First-principles data

CdTe (F-43m) with Cl on 6.25% of the Te sites (9.0×10²⁰ cm⁻³), periodic array of neutral dopants, at the undoped r2SCAN+rVV10 lattice, no spin-orbit coupling / LAK on r2SCAN geometries (remark: not checked against measurements) / unfolded-band spectral weight at kF: 58 % / Cl-projected weight of the band at EF: 4.6 % / fraction of the band on the replaced host atom prior to doping, at the Fermi surface: 2.8 %